{"formula": "CuAu-type In0.5Ga0.5As", "case": "Ir at the Ga position, ordered phase of the alloy, minimum-energy defect configuration at each q", "xc": "HSE06", "remark": "not checked against measurements", "formation enthalpy change ΔHf of the defect (q = +2, EF = E_VBM) at -1.5% hydrostatic volumetric strain [meV]": 2, "formation enthalpy change ΔHf of the defect (q = +2, EF = E_VBM) at +1.5% hydrostatic volumetric strain [meV]": -4, "E_form(ε_biax = -2%) − E_form(ε_biax = 0), (001) plane, q = +2, EF = EV [meV]": 125, "E_form(ε_biax = +2%) − E_form(ε_biax = 0), (001) plane, q = +2, EF = EV [meV]": -57, "formation enthalpy change of the defect in charge state +2 with uniaxial loading along the tetragonal-cell [100] direction to -1% strain, preferred orientation, Fermi energy at the valence-band edge [meV]": 107, "formation enthalpy change of the defect in charge state +2 with uniaxial loading along the tetragonal-cell [100] direction to +1% strain, preferred orientation, Fermi energy at the valence-band edge [meV]": 39}
{"formula": "diamond cubic Si", "sg": "Fd-3m", "case": "S–Cl complex (S_Si–Cl_i), minimum-energy configuration at every charge state", "xc": "HSE06", "change in defect formation energy at -1.5% volumetric strain under hydrostatic deformation, charge state 0 [meV]": 188, "change in defect formation energy at +1.5% volumetric strain under hydrostatic deformation, charge state 0 [meV]": -187, "strain-induced change in formation energy of the defect in charge state 0, most favourable orientation, (001) biaxial strain of -2% [meV]": 60, "strain-induced change in formation energy of the defect in charge state 0, most favourable orientation, (001) biaxial strain of +2% [meV]": -443, "formation enthalpy change of the defect in charge state 0 with uniaxial loading along [110] to -1% strain, preferred orientation [meV]": -38, "formation enthalpy change of the defect in charge state 0 with uniaxial loading along [110] to +1% strain, preferred orientation [meV]": -164}